We ran HSE06 with spin-orbit coupling on zinc metasilicate (Pnma) and found that its excess of the least direct gap over the band gap by HSE06 with spin-orbit coupling is 0.00 eV and its narrowing of HSE06's band gap by spin-orbit coupling is 0.01 eV.

We ran HSE06 with spin-orbit coupling on Nb2BaO4 (Pbcm) and found that its excess of the least direct gap over the band gap by HSE06 with spin-orbit coupling is 0.06 eV and its narrowing of HSE06's band gap by spin-orbit coupling is 0.00 eV.

We ran HSE06 with spin-orbit coupling on Ge7As (P-3m1) and found that its excess of the least direct gap over the band gap by HSE06 with spin-orbit coupling is 0.44 eV and its narrowing of HSE06's band gap by spin-orbit coupling is 0.00 eV.

We ran HSE06 with spin-orbit coupling on SiBCP (P3m1) and found that its excess of the least direct gap over the band gap by HSE06 with spin-orbit coupling is 1.95 eV and its narrowing of HSE06's band gap by spin-orbit coupling is 0.02 eV.

We ran HSE06 with spin-orbit coupling on Bi2CaSe4 (R-3m) and found that its excess of the least direct gap over the band gap by HSE06 with spin-orbit coupling is 0.00 eV and its narrowing of HSE06's band gap by spin-orbit coupling is 0.75 eV.

When In2Se3 (R3m) is calculated with HSE06 with spin-orbit coupling, the excess of the least direct gap over the band gap by HSE06 with spin-orbit coupling is 0.07 eV and the narrowing of HSE06's band gap by spin-orbit coupling is 0.05 eV.

When MgAl2GeSb4 (I-42m) is calculated with HSE06 with spin-orbit coupling, the excess of the least direct gap over the band gap by HSE06 with spin-orbit coupling is 0.46 eV and the narrowing of HSE06's band gap by spin-orbit coupling is 0.21 eV.

We ran HSE06 with spin-orbit coupling on BiNaSe2 (I4_1/amd) and found that its excess of the least direct gap over the band gap by HSE06 with spin-orbit coupling is 0.00 eV and its narrowing of HSE06's band gap by spin-orbit coupling is 0.85 eV.

When CdMgCaP2 (P3m1) is calculated with HSE06 with spin-orbit coupling, the excess of the least direct gap over the band gap by HSE06 with spin-orbit coupling is 0.05 eV and the narrowing of HSE06's band gap by spin-orbit coupling is 0.02 eV.

We ran HSE06 with spin-orbit coupling on SnMgCaTe3 (P3m1) and found that its excess of the least direct gap over the band gap by HSE06 with spin-orbit coupling is 0.29 eV and its narrowing of HSE06's band gap by spin-orbit coupling is 0.10 eV.

We ran HSE06 with spin-orbit coupling on AlSiTe3 (P-31m) and found that its excess of the least direct gap over the band gap by HSE06 with spin-orbit coupling is 0.17 eV and its narrowing of HSE06's band gap by spin-orbit coupling is 0.23 eV.

When GaSi2As (R3m) is calculated with HSE06 with spin-orbit coupling, the excess of the least direct gap over the band gap by HSE06 with spin-orbit coupling is 0.37 eV and the narrowing of HSE06's band gap by spin-orbit coupling is 0.08 eV.

When BiNaTeSe (R3m) is calculated with HSE06 with spin-orbit coupling, the excess of the least direct gap over the band gap by HSE06 with spin-orbit coupling is 0.10 eV and the narrowing of HSE06's band gap by spin-orbit coupling is 0.80 eV.

We ran HSE06 with spin-orbit coupling on Ag3TaTe4 (P-43m) and found that its excess of the least direct gap over the band gap by HSE06 with spin-orbit coupling is 0.50 eV and its narrowing of HSE06's band gap by spin-orbit coupling is 0.15 eV.

When RbTh2P3 (P-3m1) is calculated with HSE06 with spin-orbit coupling, the excess of the least direct gap over the band gap by HSE06 with spin-orbit coupling is 0.02 eV and the narrowing of HSE06's band gap by spin-orbit coupling is 0.04 eV.

When La4Bi2MgO4 (Cmce) is calculated with HSE06 with spin-orbit coupling, the excess of the least direct gap over the band gap by HSE06 with spin-orbit coupling is 0.05 eV and the narrowing of HSE06's band gap by spin-orbit coupling is 0.56 eV.

When InSe (C2/m) is calculated with HSE06 with spin-orbit coupling, the excess of the least direct gap over the band gap by HSE06 with spin-orbit coupling is 0.01 eV and the narrowing of HSE06's band gap by spin-orbit coupling is 0.01 eV.

We ran HSE06 with spin-orbit coupling on BiBaSe2F (P4/nmm) and found that its excess of the least direct gap over the band gap by HSE06 with spin-orbit coupling is 0.00 eV and its narrowing of HSE06's band gap by spin-orbit coupling is 0.50 eV.

We ran HSE06 with spin-orbit coupling on VCuS3 (C222_1) and found that its excess of the least direct gap over the band gap by HSE06 with spin-orbit coupling is 0.52 eV and its narrowing of HSE06's band gap by spin-orbit coupling is 0.00 eV.

When Pb2SrS3 (C2/m) is calculated with HSE06 with spin-orbit coupling, the excess of the least direct gap over the band gap by HSE06 with spin-orbit coupling is 0.00 eV and the narrowing of HSE06's band gap by spin-orbit coupling is 0.50 eV.

We ran HSE06 with spin-orbit coupling on TaAgS3 (Cmcm) and found that its excess of the least direct gap over the band gap by HSE06 with spin-orbit coupling is 0.42 eV and its narrowing of HSE06's band gap by spin-orbit coupling is -0.02 eV.

When NbTaLi2O4 (Pm) is calculated with HSE06 with spin-orbit coupling, the excess of the least direct gap over the band gap by HSE06 with spin-orbit coupling is 0.21 eV and the narrowing of HSE06's band gap by spin-orbit coupling is 0.02 eV.

We ran HSE06 with spin-orbit coupling on TaAu2CuTe4 (P-42m) and found that its excess of the least direct gap over the band gap by HSE06 with spin-orbit coupling is 0.43 eV and its narrowing of HSE06's band gap by spin-orbit coupling is 0.08 eV.

When Cu2ZnGeTe2S2 (P1) is calculated with HSE06 with spin-orbit coupling, the excess of the least direct gap over the band gap by HSE06 with spin-orbit coupling is 0.10 eV and the narrowing of HSE06's band gap by spin-orbit coupling is 0.08 eV.

We ran HSE06 with spin-orbit coupling on MgCuNaTe2 (P3m1) and found that its excess of the least direct gap over the band gap by HSE06 with spin-orbit coupling is 0.00 eV and its narrowing of HSE06's band gap by spin-orbit coupling is 0.17 eV.

When Bi2Ca4O (Pnma) is calculated with HSE06 with spin-orbit coupling, the excess of the least direct gap over the band gap by HSE06 with spin-orbit coupling is 0.00 eV and the narrowing of HSE06's band gap by spin-orbit coupling is 0.56 eV.

We ran HSE06 with spin-orbit coupling on silicon(II) sulfide (Cmcm) and found that its excess of the least direct gap over the band gap by HSE06 with spin-orbit coupling is 0.12 eV and its narrowing of HSE06's band gap by spin-orbit coupling is 0.00 eV.

When W3SeS5 (Cmc2_1) is calculated with HSE06 with spin-orbit coupling, the excess of the least direct gap over the band gap by HSE06 with spin-orbit coupling is 0.19 eV and the narrowing of HSE06's band gap by spin-orbit coupling is 0.05 eV.

We ran HSE06 with spin-orbit coupling on Al4GaSb5 (Cmc2_1) and found that its excess of the least direct gap over the band gap by HSE06 with spin-orbit coupling is 0.02 eV and its narrowing of HSE06's band gap by spin-orbit coupling is 0.24 eV.

When CdAg2GeSe4 (I-4) is calculated with HSE06 with spin-orbit coupling, the excess of the least direct gap over the band gap by HSE06 with spin-orbit coupling is 0.00 eV and the narrowing of HSE06's band gap by spin-orbit coupling is 0.08 eV.

We ran HSE06 with spin-orbit coupling on AlCu3K2Te4 (C222) and found that its excess of the least direct gap over the band gap by HSE06 with spin-orbit coupling is 0.06 eV and its narrowing of HSE06's band gap by spin-orbit coupling is 0.20 eV.

We ran HSE06 with spin-orbit coupling on Ca3BiBO3 (P63/mmc) and found that its excess of the least direct gap over the band gap by HSE06 with spin-orbit coupling is 0.00 eV and its narrowing of HSE06's band gap by spin-orbit coupling is 0.49 eV.